Simulation summary

Calculations on a surface Y atom (bonded to 5 O, and to O of the adsorbate; 0.8 Å below the adsorbate-free surface's top heavy atom) beside reacted acetylacetone (enol) (split into C5H7O2 (on Y) and H (on O)) on bare bixbyite Y2O3(111) (coverage 0.52 per nm²) with PBEsol ΔSCF on r2SCAN+rVV10 geometries (remark: its lab check passed, but had no case like this; other products may be lower; less sure for a transition metal in a compound) yield an Y 3d5/2 binding energy shift relative to the substrate peak of 0.33 eV.